formula & case & method & remark & change in defect formation energy at -1% strain under uniaxial stress along [100] for charge state 0, most favorable orientation [meV] \\
\hline
4H-CSi & substitutional Al impurity at the C site (Al$_{C}$), ground-state configuration in each charge state & HSE & the same atoms are lower as another defect; it may have changed its form; not checked against measurements & 93 \\